DFT results

## cubic zinc selenide
PET-MAD-S 1.6 (machine-learned potential) results
isotropic average of the lattice thermal conductivity tensor at 300 K: 20.95 W m-1 K-1
average lattice thermal conductivity of the isotopically pure crystal at 300 K: 22.31 W m-1 K-1
experiment: thermal conductivity 0.19 W/(cm K), or 19 W/(m K) (298 K)

## Mg₅ZnO₆ in No. 123, under 4.5 GPa
PET-MAD-S 1.6 (machine-learned potential) results
isotropic average of the lattice thermal conductivity tensor at 300 K: 25.66 W m-1 K-1
lattice thermal conductivity perpendicular to the c axis at 300 K: 28.84 W m-1 K-1
c-axis κ_lat at 300 K: 19.29 W m-1 K-1
average lattice thermal conductivity of the isotopically pure crystal at 300 K: 27.58 W m-1 K-1

## zinc telluride (ZnTe) in No. 216
PBEsol results
isotropic average of the lattice thermal conductivity tensor at 300 K: 22.67 W m-1 K-1
average lattice thermal conductivity of the isotopically pure crystal at 300 K: 23.94 W m-1 K-1
experiment: thermal conductivity 0.18 W/(cm K) (300 K, lattice part)

## Föppl-structure lithium peroxide, under biaxial strain of +0.8% in the (0001) plane
PBEsol results
remark: doubtful
isotropic average of the lattice thermal conductivity tensor at 300 K: 5.203 W m-1 K-1
c-axis κ_lat at 300 K: 4.346 W m-1 K-1
average lattice thermal conductivity of the isotopically pure crystal at 300 K: 5.245 W m-1 K-1